| Formula | Space group | Theory | Result | lab value |
|---|---|---|---|---|
| monoclinic VMnCa2O6 | #14 | hybrid DFT (HSE06) | calculated least direct gap 2.02 eV | - |
| cubic K3RbPO3N | #198 | hybrid DFT (HSE06) | calculated least direct gap 2.32 eV; calculated band gap with spin-orbit coupling 2.32 eV | - |
| cubic indium digermanate | - | HSEsol | calculated least direct gap 3.30 eV; calculated band gap with spin-orbit coupling 3.29 eV; density 7.20 g/cm³; energy above competing phases -2 meV/atom | In2Ge2O7 (C2/m): band gap = 4.43 eV |
| monoclinic hafnium zirconate | #7 | hybrid DFT (HSE06) | calculated least direct gap 5.94 eV; calculated band gap with spin-orbit coupling 5.64 eV | - |
| monoclinic GdLaSiO5 | #14 | hybrid DFT (HSE06) | calculated least direct gap 6.40 eV | - |
| rhombohedral NaSi2As3O12 | #148 | hybrid DFT (HSE06) | calculated least direct gap 5.82 eV | - |
| rhombohedral actinium phosphide | #166 | hybrid DFT (HSE06) | calculated least direct gap 0.85 eV; calculated band gap with spin-orbit coupling 0.57 eV | - |
| monoclinic WO3 | P21/c | hybrid DFT (HSE06) | calculated least direct gap 2.93 eV | smallest direct gap = 3.5 eV (direct optical gap, photoelectrochemical) |